Calculated properties

BaYIn2 intermetallic (P4/mmm) by DFT (r2SCAN) => nearest neighbours (In–In) 3.25 Å, nearest neighbours (Y–In) 3.26 Å, nearest neighbours (Ba–In) 3.70 Å
cerium cadmium aluminum sulfide Ce3CdAlS7 (P63) by DFT (r2SCAN) => nearest neighbours (Al–S) 2.24 Å, nearest neighbours (Cd–S) 2.65 Å, nearest neighbours (Ce–S) 2.84 Å
sodium chromium oxide Na4CrO5 (I4) by DFT (r2SCAN) => nearest neighbours (Cr–O) 1.66 Å, nearest neighbours (Na–O) 2.25 Å
BaAg2SbAs (P4/nmm) by r2SCAN+rVV10 => nearest neighbours (Ag–As) 2.67 Å, nearest neighbours (Ag–Sb) 2.77 Å, nearest neighbours (Ba–As) 3.52 Å
strontium yttrium copper oxide Sr2Y2Cu2O7 (Ima2) by DFT (r2SCAN) => nearest neighbours (Cu–O) 1.90 Å, nearest neighbours (Y–O) 2.15 Å, nearest neighbours (Sr–O) 2.59 Å
calcium niobium iridium germanide Ca2NbIr4Ge3 (P-4m2) by DFT (r2SCAN) => nearest neighbours (Ir–Ge) 2.47 Å, nearest neighbours (Nb–Ir) 2.55 Å, nearest neighbours (Ca–Ge) 3.16 Å
LaIr2Ga9 intermetallic (P6/mmm) by DFT (r2SCAN) => nearest neighbours (Ir–Ga) 2.34 Å, nearest neighbours (La–Ga) 3.43 Å
CePr3Pm2N6 (C2/m) by DFT (r2SCAN) => nearest neighbours (Ce–N) 2.48 Å, nearest neighbours (Pm–N) 2.56 Å, nearest neighbours (Pr–N) 2.58 Å
Pd4Au5Ga intermetallic (C2/m) by DFT (r2SCAN) => nearest neighbours (Pd–Ga) 2.59 Å, nearest neighbours (Pd–Au) 2.73 Å, nearest neighbours (Au–Au) 2.79 Å
Sr2Pd3PtGe4 (P-4m2) by DFT (r2SCAN) => nearest neighbours (Pd–Ge) 2.53 Å, nearest neighbours (Pt–Ge) 2.53 Å, nearest neighbours (Sr–Pd) 3.33 Å
Sc5AgAl4 intermetallic (P4/mmm) by DFT (r2SCAN) => nearest neighbours (Sc–Al) 2.91 Å, nearest neighbours (Sc–Ag) 2.95 Å
Sc2Ni2Zn3 intermetallic (C2/m) by DFT (r2SCAN) => nearest neighbours (Ni–Ni) 2.33 Å, nearest neighbours (Ni–Zn) 2.38 Å, nearest neighbours (Sc–Ni) 2.61 Å